[RPBE on r2SCAN geometries] cubic ScAl [No. 221], ruthenium diffusion by exchange with a vacancy, on Al's site, paired with a vacancy of Al (remark: the same calculation in r2SCAN missed its lab check; the whole cell distorts, so it may depend on the cell's size; an upper bound): activation energy of diffusion at a fixed vacancy concentration = 2.42 eV
[RPBE on r2SCAN geometries] single interstitial La atom in a-Ru₄₆W₂₈N₂₆, relaxed from the largest voids, mean over sites (remark: the same calculation in r2SCAN missed its lab check; a learned potential made the glass; an estimate, as the glass settled further at some sites; a lower path may be missing; single hops understate the barrier to diffusion): solution energy at the easiest hop's saddle (against bulk La) = 1.26 eV
[rev-vdW-DF2] Zr(NEtMe)4 adsorbed on bare C54-TiSi2(001), coverage 0.64 per nm², intact (remark: the thin slab distorts; the surface is metastable, as it has a lower form): shortest bond from adsorbate N to surface Ti = 2.11 Å
[rev-vdW-DF2] AlN(101̄0) with NH₂ and H coadsorbed one per site on all first-layer Al and N atoms respectively, band of the torsion of NH2 bonded to Al (mixed with the wag of NH2 bonded to Al; one mode per cell) at the reacting site after the step N-H* + N-Hf(NH2)3* → (N)2Hf(NH2)2* + NH3 (earlier: HfCl4 binds at N-H and loses Cl as HCl, then NH3 replaces the grafted group's Cl with NH2, releasing HCl (three times)), 0.9 nm² cell (remark: not checked against measurements; the product may have lower forms; less sure, as it couples to atoms that were held): infrared intensity (per cell, field normal to the surface) = 5.0 km/mol
[r²SCAN] amorphous In-Ga oxide (In:Ga = 3:1), In atom (bonded to 5 O and 1 H; to 5 O without the defect; 2.18 Å from the defect) at an O vacancy with one H 2.3 Å away (charge -1; as H on metal; the missing O was bonded to 3 In; the metals nearest to the vacant site are In at 1.3 Å, In at 2.0 Å, In at 2.5 Å, In at 3.7 Å and In at 3.8 Å) (remark: not checked against measurements; a learned potential made the glass; the structure isn't a minimum in HSE06; it may ionize in a larger cell; metals trap two of the electrons, and in HSE06 such forms are almost never as stable as charge +1; without the cell's charged background, about 0.2 eV higher per unit of positive charge; with the core hole its sign may differ): initial-state In 1s binding-energy shift (relative to its element's mean in the defect-free film) = -0.13 eV, initial-state In 1s binding-energy shift (relative to the same atom without the defect) = -0.17 eV
[r²SCAN] amorphous gallium-zinc oxide (1:1 Ga:Zn), O atom (bonded to 2 Ga and 1 Zn; 3.55 Å from the defect) at interstitial H (charge +1; as a hydroxyl; nearest metals Zn at 2.3 Å, Zn at 2.4 Å, Zn at 2.4 Å, Zn at 2.6 Å and Ga at 3.6 Å) (remark: not checked against measurements; a learned potential made the glass; without the cell's charged background, about 0.2 eV higher per unit of positive charge; with the core hole its sign may differ): initial-state O 1s binding-energy shift (relative to its element's mean in the defect-free film) = 0.05 eV, initial-state O 1s binding-energy shift (relative to the same atom without the defect) = -0.10 eV
[r2SCAN+rVV10] hydroxylated (0001) surface of α-Al₂O₃ with a bridging OH density of 15.3 nm⁻², C atom (in a molecule with no bond to the surface; bonded to 3 H and C; one of 6 alike) of intact adsorbed W(NtBu)2(NMe2)2, coverage 0.73 per nm²: shortest bond length C-H = 1.09 Å, longest bond length C-H = 1.10 Å, bond length C-C = 1.54 Å, height above the adsorbate-free surface's top heavy atom = 3.2 Å
[r²SCAN] a-InGaZnO (In:Ga:Zn = 2:3:1), In atom (bonded to 5 O at 2.08 to 2.17 Å), defect-free, quenched sample 7 (remark: such values missed their lab check, which had only other elements; a learned potential made the glass; the sign means little, as η is near 1): quadrupole coupling C_Q of ¹¹⁵In = 161 MHz, field-gradient asymmetry η = 0.94